Computed values

With rev-vdW-DF2, we obtain for F-precovered Ir(111) (11.6 F per nm²) with adsorbed (CH3)3CNH2 (A = 1.03 nm²) (remark: this method missed its lab check on clean surfaces) a surface binding energy of the adsorbate, Eb (negative if bound) of -3.42 eV and a ΔE_ads relative to the clean surface (positive = weaker adsorption) of -1.84 eV.
Calculations on H2O on fluorinated monoclinic HfO2(-111) with 18.3 F/nm² (undissociated, 0.76 molecules/nm²) with RPBE-D3//r2SCAN+rVV10 (remark: not checked against measurements; the surface is metastable, as it has a lower form; a bond of the surface opens) yield an adsorption energy, negative when adsorption is favourable of -0.72 eV.
Calculations on RuCp2 adsorbed on bare AlN(10-10) (undissociated, 1.08 molecules/nm²) with r2SCAN+rVV10 (remark: not checked against measurements; partly dissociated, with a bond stretched by over 18%) yield an adsorption energy, negative when adsorption is favourable of -1.45 eV.
Calculations on adsorption structure of AlCl3 on bare, non-hydroxylated β-Ga2O3(010) (undissociated, 0.73 molecules/nm²) with HSE06-D3//r2SCAN+rVV10 (remark: not checked against measurements; counts from the monomer, though the vapour can be largely dimers; the surface is metastable, as it has a lower form; at best metastable, as a reacted form is lower in r2SCAN+rVV10) yield an adsorption energy, negative when adsorption is favourable of -3.73 eV.
Calculations on BH2OC(CF3)(CHC(CF3)(O))(ads) on Rh(111) with rev-vdW-DF2 (remark: this method missed its lab check; a bond is so stretched that an adsorbate may be little more than its pieces; some starts fell apart, so it may be short-lived) yield a surface binding energy of the adsorbate, Eb (negative if bound) of -2.39 eV and a formation energy, gas references BH3, H2O, CH4, HF and H2 of 5.80 eV.
With HSE06-D3//r2SCAN+rVV10, we obtain for Zr(NMe2)4 adsorbed on bare InP(110) (undissociated, 0.68 molecules/nm²) (remark: the same calculation in r2SCAN+rVV10 missed its lab check) an adsorption energy, negative when adsorption is favourable of -2.41 eV.
Calculations on TMCS on bare Pt(111) (undissociated, 0.94 molecules/nm²) with r2SCAN+rVV10 (remark: this method missed its lab check; at best metastable, as a reacted form is lower in r2SCAN+rVV10) yield an adsorption energy, negative when adsorption is favourable of -0.80 eV.
With rev-vdW-DF2, we obtain for MeCpH adsorbed on bare Cu(111) (undissociated, 1.14 molecules/nm²) (remark: the same calculation in r2SCAN+rVV10 missed its lab check) an adsorption energy, negative when adsorption is favourable of -0.71 eV.